Simulation summary

Na3Ca3AlP4 (P63mc) / a fit to the RPA's screening (on r²SCAN's bands) / range-separation parameter μ: 1.15 Å⁻¹
Ti3Te2 (I4/mmm), (001) facet / r²SCAN+rVV10 / specific surface energy: 0.23 J m⁻²
ScTi2PtN (Cmcm) / r²SCAN / formation energy from the elements: -1.29 eV atom⁻¹
FeRu (Pmma), spin polarization neglected / r²SCAN / formation energy from the elements: 0.36 eV atom⁻¹
tetragonal cadmium diphosphide, Cu_Cd / the study of a defect (r²SCAN, against HSE06's band edges) / defect formation energy E_f (E_F at midgap, most favorable chemical potentials): 0.35 eV
MnSnI4 (C2/m), scheme: MBD-FI, parts: layers / HSE06+TS (on r²SCAN+rVV10's structures, with its gain from restacking) / exfoliation energy from HSE06 with the Tkatchenko–Scheffler correction: 12.1 meV/Å²
MgHg3Cd8S12 (P1) / HSEsol / net spin moment: 0.00 Bohr magnetons per atom
HoAg16In15Se16S16 (C2), (021) facet / r²SCAN / specific surface energy: 0.43 J m⁻²
Y3ScO6 (R-3), start: r²SCAN / GW (G0W0 from r²SCAN) / calculated electronic band gap: 6.80 eV
SrCa7Ce8Re8H48 (F-43m) / r²SCAN / formation energy from the elements: -0.60 eV atom⁻¹
Au2GaBS4 (I-4) / HSE06 / cell volume per atom: 18.5 A^3/atom
monoclinic Rb2KYF6 / r²SCAN / density: 3.47 g/cm^3 / energy above the convex hull of competing phases: 5 meV per atom / atomisation energy per atom: 4.75 eV atom⁻¹
PrGa2Al2 (I4/mmm) / r²SCAN (remark: 4f levels left out) / calculated electronic band gap: 0.00 eV
ZrSnTe4 (Cmc21) / HSE06 / calculated direct band gap: 0.84 eV / calculated energy gap including spin-orbit interaction: 0.63 eV
Na2ReO3 (P63/mcm), (0001) facet / r²SCAN / specific surface energy: 0.61 J m⁻²
La8Sc7CrO24 (P-1), (1-10) facet / r²SCAN / specific surface energy: 1.29 J m⁻²
tetragonal strontium disilicide / r²SCAN / shear elastic modulus: 42 GPa / E-modulus: 101 GPa
Ag2Al2Te3S (C2), neutral v_Ag / r²SCAN+rVV10 / vacancy-induced change in total magnetic moment: 0.00 Bohr magnetons
TlAsO2 (Cc) / G0W0 from r²SCAN / calculated E_g (G0W0): 3.78 eV
AlB2-type yttrium diboride, (11-22) facet / r²SCAN+rVV10 / E_vac − E_F: 3.13 eV
HfMoAl (Cmcm), (100) surface / r²SCAN / E_vac − E_F: 3.89 eV
Nb2Ni5 (Ibam) / r²SCAN / cell volume per atom: 12.5 A^3/atom
TaV (Cmmm) / r²SCAN / elongation of the Wulff shape: 1.03 / Wulff shape flatness: 1.004 / mean surface energy of the equilibrium morphology: 2.49 J m⁻² / ΔE_f (5 nm particle): 0.365 eV atom⁻¹ / Wulff shape sphericity Ψ: 0.96
La6Ir2Cu (P-31m) / GGA-PBEsol / bulk elastic modulus: 39 GPa
ScTaN2 (P63/mmc), (10-10) facet / r²SCAN / ΔE_F* (r2SCAN): -2.748 eV
Mn3Nb6O11 (P-3m1) / r²SCAN / density: 6.12 g/cm^3 / energy above the convex hull of competing phases: -38 meV per atom / atomisation energy per atom: 6.33 eV atom⁻¹
lithium aluminum selenide (Pna21) / r²SCAN+rVV10 / bulk elastic modulus: 42 GPa
Cu2CdGeTe2Se2 (C2), (31-1) facet / r²SCAN+rVV10 (remark: may be polar) / specific surface energy: 0.54 J m⁻²
Cs2Pt3Se4 (Fmmm), neutral Se vacancy / r²SCAN / vacancy-induced change in total magnetic moment: 0.00 Bohr magnetons
Ca2Ge3O8 (C2/m), (31-1) surface / r²SCAN / E_vac − E_VBM (semilocal DFT): 7.11 eV / semilocal EA: 3.22 eV
In2AlN3 (Cmc21) / r²SCAN+rVV10 / net spin moment: 0.00 Bohr magnetons per atom
MgHg4Te5 (I-4m2) / HSE06 / calculated electronic band gap: 0.49 eV